Computed values

| formula | symmetry | theory | remark | formation energy referenced to the Pm-3m phases of Sc3InN and La3InN [meV/atom] |
|---|---|---|---|---|
| tetragonal InSc2LaN | P4/mmm, No. 123 | HISS | doubtful: the cell and its end members may not have kept one structure | 172.7 |
| La2ScInN | P4/mmm | TM | doubtful: the cell and its end members may not have kept one structure | 84.15 |
| tetragonal In2ScLa5N2 | I4/mmm, No. 139 | TM | doubtful: the cell and its end members may not have kept one structure | 37.83 |